First-principles data

When the reaction H(g) + Cl* → HCl(g) (abstraction by a radical) at a surface Si atom on Cl-terminated Si(001)-(2×1) under −3.0% biaxial strain (2.22 nm² surface cell) is calculated with transition-state theory on r2SCAN+rVV10 (remark: this method missed its lab check on barriers), the base-10 logarithm of the per-site rate (s⁻¹, per free site) of barrier crossing from the gas at 1 Torr and 400 °C is 4.5, the base-10 logarithm of the per-site rate (s⁻¹, per free site) of barrier crossing from the gas at 1 Torr and 600 °C is 4.9, the base-10 logarithm of the per-site rate (s⁻¹, per free site) of barrier crossing from the gas at 1 Torr and 800 °C is 5.2 and the base-10 logarithm of the per-site rate (s⁻¹, per free site) of barrier crossing from the gas at 1 Torr and 1000 °C is 5.3. When the etch step (*O)3Si(OH) + HF(g) → (*O)3SiF + H2O(g) (HF replacing OH) on α-quartz SiO2(10-10) with 7.6 vicinal silanols per nm² (1.31 nm² surface cell) is calculated with transition-state theory on RPBE//r2SCAN+rVV10 (remark: r2SCAN+rVV10 missed its lab check on barriers), the log10 reaction rate (s⁻¹ per free site, from gas, 1 Torr, 25 °C) is -16.4, the log10 reaction rate (s⁻¹ per free site, from gas, 1 Torr, 250 °C) is -8.4, the log10 reaction rate (s⁻¹ per free site, from gas, 1 Torr, 600 °C) is -4.2, the log10 of the rate constant in s⁻¹ for reaction from the adsorbed state at 25 °C is -10.8, the log10 of the rate constant in s⁻¹ for reaction from the adsorbed state at 250 °C is -0.9 and the log10 of the rate constant in s⁻¹ for reaction from the adsorbed state at 600 °C is 4.4. When the reaction SiCl2(g) + CH3* → CH2(SiHCl2)* (insertion in a surface bond) at a surface Si atom at a step's edge on otherwise H-terminated 4H-SiC(000-1) with bilayer steps (adjacent Si-H group, surface supercell of 2.62 nm²) is calculated with transition-state theory on HSE06-D3(BJ)//r2SCAN+rVV10 (remark: not checked against measurements), the base-10 logarithm of the per-site rate (s⁻¹, per free site) of barrier crossing from the gas at 1 Torr and 1100 °C is -3.4, the base-10 logarithm of the per-site rate (s⁻¹, per free site) of barrier crossing from the gas at 1 Torr and 1350 °C is -2.5, the base-10 logarithm of the per-site rate (s⁻¹, per free site) of barrier crossing from the gas at 1 Torr and 1600 °C is -1.9, the log10 of the rate constant in s⁻¹ from the adsorbed state at 1100 °C is 4.5, the log10 of the rate constant in s⁻¹ from the adsorbed state at 1350 °C is 5.8 and the log10 of the rate constant in s⁻¹ from the adsorbed state at 1600 °C is 6.7. We ran transition-state theory on rev-vdW-DF2//r2SCAN+rVV10 on the reaction AsH3(g) → AsH2* + H* (dissociative adsorption) at the two atoms of one dimer (bare Ge and bare Ge) on adsorbate-free Ge(001)-(2×1) strained biaxially by −3.0% in the surface plane (2.41 nm² surface cell) (remark: r2SCAN+rVV10 missed its lab check on barriers) and found that its base-10 logarithm of the per-site rate (s⁻¹, per free site) of barrier crossing from the gas at 1 Torr and 300 °C is 0.7, its base-10 logarithm of the per-site rate (s⁻¹, per free site) of barrier crossing from the gas at 1 Torr and 400 °C is 0.9, its base-10 logarithm of the per-site rate (s⁻¹, per free site) of barrier crossing from the gas at 1 Torr and 500 °C is 1.1, its log10 of the rate constant in s⁻¹ from the adsorbed state at 300 °C is 6.2, its log10 of the rate constant in s⁻¹ from the adsorbed state at 400 °C is 7.1 and its log10 of the rate constant in s⁻¹ from the adsorbed state at 500 °C is 7.8. When the reaction O-GaMe2* + H2O → O-GaMe(OH)* + CH4 (co-reactant's ligand exchange; following O-H* + GaMe3 → O-GaMe2* + CH4; the grafted Ga is bonded to one O and one OH of the surface) on OH-covered wurtzite ZnO(0001) with 5.6 bridging OH groups per nm² (1.08 nm² surface cell) is calculated with transition-state theory on HSE06-D3(BJ)//r2SCAN+rVV10 (remark: r2SCAN+rVV10 missed its lab check on barriers; the barrier may be largely the molecule's release from another site; the polar slab has an unscreened field), the base-10 logarithm of the per-site rate (s⁻¹, per free site) of barrier crossing from the gas at 1 Torr and 300 °C is 0.5, the base-10 logarithm of the per-site rate (s⁻¹, per free site) of barrier crossing from the gas at 1 Torr and 400 °C is 0.6, the log10 of the rate constant in s⁻¹ from the adsorbed state at 100 °C is -4.0, the log10 of the rate constant in s⁻¹ from the adsorbed state at 200 °C is -0.4, the log10 of the rate constant in s⁻¹ from the adsorbed state at 300 °C is 1.9 and the log10 of the rate constant in s⁻¹ from the adsorbed state at 400 °C is 3.6. When the reaction GeCl4(g) → GeCl3* + Cl* (dissociative adsorption; GeCl3 goes to the Ge atom and Cl to the Si atom) at the two atoms of one dimer (bare Si and bare Ge) on Si(001)-(2×1) with all other surface sites capped by H (2.36 nm² surface cell) is calculated with transition-state theory on HSE06-D3(BJ)//r2SCAN+rVV10 with a ωB97M-V cluster correction (remark: r2SCAN+rVV10 missed its lab check on barriers), the base-10 logarithm of the per-site rate (s⁻¹, per free site) of barrier crossing from the gas at 1 Torr and 400 °C is 3.9, the base-10 logarithm of the per-site rate (s⁻¹, per free site) of barrier crossing from the gas at 1 Torr and 600 °C is 3.4, the base-10 logarithm of the per-site rate (s⁻¹, per free site) of barrier crossing from the gas at 1 Torr and 800 °C is 3.2, the base-10 logarithm of the per-site rate (s⁻¹, per free site) of barrier crossing from the gas at 1 Torr and 1000 °C is 3.1, the log10 of the rate constant in s⁻¹ from the adsorbed state at 400 °C is 10.9 and the log10 of the rate constant in s⁻¹ from the adsorbed state at 600 °C is 11.2. When the ligand transfer F* + TiCl4 → Cl* + TiFCl3, which hands Cl to a top Hf atom (originally bonded to 5 F and 1 O) on amorphous HfO2 with 6.7 F per nm² (1.19 nm² cell) is calculated with transition-state theory on HSE06-D3(BJ)//r2SCAN+rVV10 (remark: r2SCAN+rVV10 missed its lab check on barriers; a higher saddle may lie on the way; a lower path may exist; much of the barrier may be the way back from a partly reacted state; one patch of a glass that a learned potential made; the barrier may be largely the molecule's release from another site; the products lie above the transition state; the surface is metastable, as it has a lower form), the log10 of the rate per empty site in s⁻¹ for gas-phase reactant at 1 Torr crossing the barrier at 350 °C is 4.4. We ran transition-state theory on RPBE//r2SCAN+rVV10 on the reaction N-SiH2I* + NH2 → N-SiHI* + NH3 (hydrogen abstraction by a radical; following N-H* + SiH2I2 → N-SiH2I* + HI; the grafted Si is bonded to one NH of the surface) on (0001) face of β-Si3N4 bearing 6.0 NH2 and 6.0 NH per 100 Å² (1.50 nm² supercell) (remark: not checked against measurements) and found that its log10 reaction rate (s⁻¹ per free site, from the gas, 1 Torr, 100 °C) is 2.8, its log10 reaction rate (s⁻¹ per free site, from the gas, 1 Torr, 200 °C) is 2.9, its log10 reaction rate (s⁻¹ per free site, from the gas, 1 Torr, 300 °C) is 3.0 and its log10 reaction rate (s⁻¹ per free site, from the gas, 1 Torr, 400 °C) is 3.1.